Simulation summary

H$_{3}$PO$_{4}$-induced breaking of the Si–O bond of Si(OH)–O on a corner of the cage Si$_{4}$O$_{6}$, other corners H-terminated, in aqueous solution, as a SiO$_{2}$ model, explicit solvation by 3 further H2O, 1 mol dm⁻³ etchant, by an associative mechanism by ωB97M-V/SMD//B3LYP-D4 (remark: this method missed its lab check) => electronic energy of the reactant complex relative to the separated reactants -46.7 kJ/mol, electronic energy of the first transition state relative to the separated reactants (Si-O forms) -32.1 kJ/mol, electronic energy of the intermediate relative to the separated reactants (adduct) -37.5 kJ/mol, electronic energy of the second transition state relative to the separated reactants (Si-O breaks and H transfer) -8.1 kJ/mol, electronic energy of the product complex relative to the separated reactants -110.0 kJ/mol
monoclinic ZrO2 in P21/c, C on O's site next to Sc on Zr's site, charge 0, spin 1/2, on the O site with 3 Zr at a mean 2.09 Å, about C1 symmetry, nucleus: C with 1 O at 1.41 Å, 3 Zr at 2.22 to 2.81 Å and 1 Sc at 2.30 Å, part of the defect and with the most spin by r²SCAN on HSE06 geometries (remark: this charge is never the stable one) => net spin on the atom (in its Voronoi cell) 0.631 electrons
Si(100)-(2×1), with one OH and one H on each dimer, and every OH on the same side of the row, after 3.4 exchanges per nm² of OH for Cl, one impact of a neutral 25 eV Ar atom, normal impact, in-plane distance from the aim point 1.39 Å for Cl (height 1.9 Å) and 1.74 Å for Si (depth 0.1 Å), sample at 0 K, depths referenced to the topmost host atom, negative outward by r²SCAN molecular dynamics (remark: one trajectory, not a mean) => kinetic energy of the projectile (at 40.7 fs) 15.93 eV, kinetic energy of the projectile (at 89.3 fs) 8.71 eV, kinetic energy of the projectile (at 242.2 fs) 1.24 eV, kinetic energy of the projectile (at 384.9 fs) 1.13 eV, kinetic energy of the projectile (at 521.5 fs) 1.71 eV
θ-Al$_{2}$O$_{3}$ in C2/m, Cl interstitial, at the global minimum of its migration energy profile by DFT (PBEsol) (remark: a rival form or path lies close; not checked against measurements) => lowest principal value of the elastic dipole (positive if it expands the crystal) (charge +1, Fermi level at the valence band top) 10.6 eV, middle principal value of the elastic dipole (positive if it expands the crystal) (charge +1, Fermi level at the valence band top) 16.8 eV, highest principal value of the elastic dipole (positive if it expands the crystal) (charge +1, Fermi level at the valence band top) 36.4 eV
pristine p(2×2)-reconstructed Ge(100) with buckled dimers, surface Ge atom (bonded to 4 Ge, and to Ru of the adsorbate; 1.9 Å below the adsorbate-free surface's top heavy atom) beside intact adsorbed Ru(EtCp)2, surface coverage 0.78 nm⁻² by r²SCAN+rVV10 (remark: partly dissociated, with a bond stretched by over 18%) => shortest bond length Ge-Ge 2.45 Å, longest bond length Ge-Ge 2.50 Å, bond length Ge-Ru (to the adsorbate) 2.73 Å
In–O bond cleavage in In(OH)$_{2}$(H$_{2}$O)-OIn(OH)$_{2}$(H$_{2}$O) (a cluster model of In$_{2}$O$_{3}$) by OH⁻ in aqueous solution, 3 additional explicit water molecules, 1 M etchant, hydrolysis by PBE0-D3(BJ)/SMD//B3LYP-D4 (remark: this method missed its lab check; includes the metal's uptake of water; the metal may hold too few waters; forms with a further bridge, which can be much lower, were left out) => Gibbs energy of the reactant complex relative to the separated reactants (25 °C) -47.9 kJ/mol, Gibbs energy of the product complex relative to the separated reactants (25 °C) -35.2 kJ/mol
amorphous indium gallium zinc oxide with an atomic ratio of In:Ga:Zn = 2:1:1, In atom (bonded to 5 O; 2.94 Å from the defect) at interstitial H (charge -1; as a hydroxyl; nearest metals Zn at 2.4 Å, Zn at 2.4 Å, Ga at 2.8 Å, In at 2.9 Å and Ga at 3.0 Å) by HSE06 on r²SCAN geometries (remark: such values missed their lab check, which had only other elements; a learned potential made the glass; it may ionize in a larger cell; metals trap two of the electrons, and in HSE06 such forms are almost never as stable as charge +1) => quadrupole coupling C_Q of ¹¹⁵In -371 MHz
reaction RhCp(CO)2* + O* → Rh(CO)2* + cyclo[CH(O)CHCHCHCH]* on Rh(211) precovered with 7.9 O per nm², cell cross-section 1.78 nm^2 by r²SCAN+rVV10//rev-vdW-DF2 (remark: the same calculation in rev-vdW-DF2 missed its lab check on clean surfaces' barriers; the layer rearranges into a higher form than its reference, and a lower one may exist; an adsorbate's ring lies on the surface, and has nearly left its metal; the slab's lower magnetic state isn't used) => activation barrier from the separately adsorbed reactants 1.51 eV
amorphous InGaZnO4 (cooled at 270 K/ps), O atom (neighbours Ga at 1.86 Å (which has 4 O), Ga at 1.90 Å (4 O), Zn at 2.10 Å (4 O)), defect-free, quenched sample 8, 1 eV broadening, energy scale calibrated to ZnO's measured peak by LAK with a full core hole on r²SCAN geometries (remark: not checked against measurements; a learned potential made the glass) => peak cross-section of the O K-edge absorption (1st of 2 peaks) 1.03 Mb, peak cross-section of the O K-edge absorption (2nd of 2 peaks) 1.05 Mb
a free-standing (10-11) film of 6 cation layers cut from hexagonal (P-3m1) La2O3, indexed on a 3.9 × 3.9 × 6.1 Å cell, 2×1 cell, with 3 H2O taken up on each face per 55 Å² cell by one-shot HSE06 on r²SCAN+rVV10 orbitals and geometries (remark: not checked against measurements; sensitive to the arrangement of H; the k-mesh can miss a band edge) => ionisation energy (mean of both faces) 6.07 eV, electron affinity (mean of both faces) 0.90 eV, calculated band gap (counting any surface states) 5.18 eV
indium zinc oxide (amorphous, 2 In per 1 Zn), O atom (bonded to 3 In and 1 Zn; 2.68 Å from the defect) at an O vacancy (charge 0; the missing O was bonded to 1 In and 3 Zn; nearest metals Zn at 1.9 Å, In at 2.2 Å, Zn at 2.3 Å, Zn at 2.3 Å and In at 3.3 Å) by LAK on r²SCAN geometries (remark: such values missed their lab check; a learned potential made the glass; includes a lasting rearrangement of the glass) => quadrupole coupling C_Q of ¹⁷O -1.22 MHz
gas-phase ion-pair formation e⁻ + V(NtBu)F3 → VF3⁻ + NtBu⁺ (rearranged) + e⁻ by PBE0-D3(BJ)//ωB97X-D3(BJ) (remark: not checked against measurements) => thermochemical threshold energy at 0 K 7.69 eV